DFT results

At the RPBE//rev-vdW-DF2 level, SiF(a) + H(a) → HF(a) + Si(a) on Ir(100) shows an activation barrier from the separately adsorbed reactants of 2.27 eV.

According to optB88-vdW//rev-vdW-DF2, the surface reaction CCCHO* + O* ⟶ CCCO* + OH* on the Rh(100) slab (remark: the same calculation in rev-vdW-DF2 missed its lab check) has an activation barrier from the separately adsorbed reactants of 1.36 eV.